Task: estimate the r2SCAN+rVV10 result for C16H28CoN10O10 (P-1).
Answer: calculated E_g^dir 1.88 eV

Task: estimate the r2SCAN+U shifted to the HSE06 gap result for Ba4UTi3O12 (barium uranium titanium oxide) (I4/mmm).
Answer: real part of the refractive index at 589 nm with the electric field perpendicular to c 2.10 and refractive index n_c at 589 nm 2.30

Task: estimate the r2SCAN result for intermetallic V2Ni3Rh4 (C2/m).
Answer: on-site magnetic moment m_V -0.40 μB

Q: What does r2SCAN give for BaTi4S8 (barium titanium sulfide) (R-3m)?
A: The 5p orbital population per Ba atom (occupied states) is 6.0, the occupied Ba 5p band centre relative to E_F is -13.91 eV, the 3d orbital population per Ti atom (occupied states) is 2.7, the occupied Ti 3d band centre relative to E_F is -3.57 eV, the 3p orbital population per S atom (occupied states) is 4.7 and the occupied S 3p band centre relative to E_F is -3.74 eV.

Q: What does r2SCAN give for Cu2InF8 (copper indium fluoride) (C2/m)?
A: The 11 component of the elastic stiffness tensor in Voigt notation is 136 GPa, the 12 component of the elastic stiffness tensor in Voigt notation is 53.4 GPa, the 13 component of the elastic stiffness tensor in Voigt notation is 46.0 GPa, the 22 component of the elastic stiffness tensor in Voigt notation is 194 GPa, the 23 component of the elastic stiffness tensor in Voigt notation is 52.3 GPa and the 33 component of the elastic stiffness tensor in Voigt notation is 112 GPa.

Task: estimate the r2SCAN result for intermetallic Y2PtCu (P21/m).
Answer: average Y Bader charge 1.64 e, average Pt Bader charge -2.17 e and average Cu Bader charge -1.11 e

Q: What does r2SCAN give for intermetallic V5Ir (Cmmm)?
A: The reflectance at 450 nm is 56 %, the reflectance at 550 nm is 59 %, the reflectance at 633 nm is 64 % and the reflectance at 650 nm is 64 %.

Task: estimate the HSE06 result for KLiBaCl4 (P21/m).
Answer: calculated band gap E_g 6.40 eV